DFT results

compound, space group, system, method, remark, result
trigonal Cu2AsCl, P3m1, external pressure of 3 GPa, r2SCAN, -, DOS within ~0.2 eV of EF 0.376 states/eV per atom; avg. Fermi velocity vF 4.958 10⁵ m/s
monoclinic CoBr3, C2/m, -, rev-vdW-DF2, -, incompressibility 25 GPa
Zn2SnSiO6, R3, -, SevenNet-l3i5 (machine-learned potential), -, polycrystalline shear modulus in the Voigt-Reuss-Hill approximation 93.34 GPa; VRH-averaged elastic modulus E 241.8 GPa; c11 361.0 GPa; c12 159.4 GPa; c13 119.6 GPa; c33 278.2 GPa
L12 FePt3, Pm-3m, uniaxial strain ε = +0.8% along [111], MACE-MPA-0 (machine-learned potential), not the ground state, total energy per atom referenced to zero strain 0.914 meV atom⁻¹; uniaxial stress (tension positive) 2.438 GPa
tetragonal LaPtIn4Ga2, P4/mmm, -, r2SCAN, -, volume 22.9 Å³ per atom
TiCoCuNi, F-43m, -, EAM (force field), doubtful: the cell is unstable against strain in DFT, c11 123.4 GPa; c12 129.7 GPa; c44 83.87 GPa
orthorhombic GeI3F, Pnma, external pressure of 4.5 GPa, r2SCAN+D3(BJ), -, volume 29.6 Å³ per atom
orthorhombic MnGa6, Cmcm, -, LDA, -, DOS within ~0.4 eV of EF 0.335 states/eV per atom
orthorhombic CeNi, Cmcm, uniaxial strain ε = +0.5% along [010], PBEsol, -, DOS within ~0.2 eV of EF 2.178 states/eV per atom; avg. Fermi velocity vF 1.642 10⁵ m/s; total energy per atom referenced to zero strain 0.020 meV atom⁻¹; uniaxial stress (tension positive) 0.148 GPa
rhombohedral CdHg2Zn2S5, R3m, -, LDA, doubtful: it includes the strain energy of another functional's geometry, formation energy -0.66 eV per atom
tetragonal CuPTe3, P42/mnm, -, MACE-MPA-0 (machine-learned potential), -, incompressibility 8 GPa
tetragonal BaHgSb2, P4/nmm, -, r2SCAN+rVV10, doubtful: it includes the strain energy of another functional's geometry, formation energy -0.64 eV per atom
rhombohedral KSc2NbO6, R3, -, PBEsol, -, median photon energy of the optical transitions 7.380 eV
triclinic Rb2TeSeS4, P1, "uniaxial [001] strain of +2.4%, laterally clamped", r2SCAN, doubtful, harmonic mean of the directional hole effective masses 1.304 m₀
orthorhombic HfNb2MoS8, Imm2, -, GAM, doubtful: it includes the strain energy of another functional's geometry, formation energy -0.58 eV per atom
orthorhombic Mn2Co3Al, Cmmm, -, optPBE-vdW, -, DOS within ~0.2 eV of EF 0.434 states/eV per atom; spin polarization near the Fermi level 88.63 %; maximum site-projected spin moment 2.654 μ_B
Hf5Ir, Cmmm, at 4 GPa, r2SCAN, -, volume 19.3 Å³ per atom
Sc2AuGa3, P3m1, +1.8% shear strain between [0001] and [11-20], r2SCAN, -, mean NN distance 2.650 Å; min. Ga–1NN distance 2.558 Å; maximum first-shell Ga–neighbour separation r_max 3.272 Å
LiGaSe2, Ibam, -, mTASK, -, harmonic mean of the directional hole effective masses 0.596 m₀
tetragonal RuNi3Al4, P4/mmm, -, SevenNet-0 (machine-learned potential), -, formation energy -0.71 eV per atom
trigonal Al2B6N5P3, P3m1, uniaxial strain ε = +1% along [1-100], TM, -, calculated electronic band gap 0.15 eV
1T-TaS2, P-3m1, -0.75% uniaxial strain along [11-20], LDA, -, DOS within ~0.2 eV of EF 0.474 states/eV per atom; avg. Fermi velocity vF 5.568 10⁵ m/s
orthorhombic MgPb2, Pnma, -, LDA, -, DOS within ~0.4 eV of EF 0.468 states/eV per atom
HfPtO4, Cmmm, started as Cmmm, rev-vdW-DF2, doubtful, electron effective mass 0.40 m₀